Simulation summary

With RPBE ΔSCF on r2SCAN+rVV10 geometries, we obtain for an F atom (in F5W; bonded to W; F-W 1.87 Å) of the adsorbed product of the step WF6 → WF5* + F* on bare Pd(111) surface (surface concentration Γ = 0.95 nm⁻²) (remark: not checked against measurements; the product may have lower forms; a charge-transfer final state, so the main line may lie higher) a core-level F 1s binding-energy shift (relative to F bonded to W in gaseous WF6, after adding the adsorbate-free surface's work function) of -4.74 eV.
With r2SCAN ΔSCF on r2SCAN+rVV10 geometries, we obtain for an F atom (in ClF; bonded to Cl) of reacted ClF3 (split into ClF2 (on O and Zn) and F (on Zn)) on fluorinated wurtzite-phase ZnO(10-10) carrying 11.9 F/nm² (surface concentration Γ = 0.75 nm⁻²) (remark: not checked against measurements; the surface is metastable, as it has a lower form; other products may be lower; less sure, as electrons probably drifted into a level that the hole pulls down) a core-level F 1s binding-energy shift (relative to F bonded to Cl in gaseous ClF3, a mean over 3 such atoms) of -0.39 eV and a final-state (screening) part of the F 1s shift (relative to F bonded to Cl in gaseous ClF3, a mean over 3 such atoms) of -2.30 eV.